Formula; Symmetry; Case; Theory; Remark; Result
vitreous HfSiO4; -; reaction Si-O + CH3OH → Si-OCH3 + H-O of one molecule with one Si-O bond, search over bonds of this kind, lowest result; rev-vdW-DF2 on r2SCAN+rVV10 geometries; "barely checked against measurements; a learned potential made the glass; probably about 0.2 eV too low, to judge by coupled cluster on molecules; the search is unsure in glasses with a metal; the molecule may have easier ways to react; the attacked bond doesn't fully break"; energy of the transition state with respect to the separated reactants (free molecule and glass) 0.44 eV
AlH(CH3) adsorbed on Al-terminated Al3Ti(110) precovered with 15.0 F per nm²; -; 1.4 nm² cell; rev-vdW-DF2; "this method missed its lab check on clean surfaces; the surface itself rearranges; the layer has a lower arrangement that the search missed; may include a further rebuilding of the surface"; formation energy relative to Al(s) and CH4(g) -0.24 eV
tetragonal SrTiO3; I4/mcm; Al on Ti's site next to a vacancy of O, charge +2, spin 1/2, on the O site with 4 Sr and 2 Ti at a mean 2.49 Å, about C1 symmetry, nucleus: O with 1 Al at 1.85 Å, 1 Ti at 1.93 Å and 3 Sr at 2.74 to 2.85 Å, 2.64 Å from the atom with the most spin, mean of 2 alike; DD-PBE0 on HSE06 geometries; some of the distortion may be the host's own; "¹⁷O isotropic hyperfine coupling constant -0.90 MHz; anisotropic part b of the ¹⁷O hyperfine interaction (A∥ = a_iso + 2b) -3.00 MHz; quadrupolar coupling constant χ of oxygen-17 -1.54 MHz; Voronoi spin population of the atom 0.015 electrons"
gallium nitride (GaN); -; complex of lithium substituting for gallium and tin substituting for gallium, charge -1, atom: Sn with 4 N at 1.99 to 2.09 Å, part of the defect; r2SCAN; -; ground-state q_Bader(Sn) 1.99 e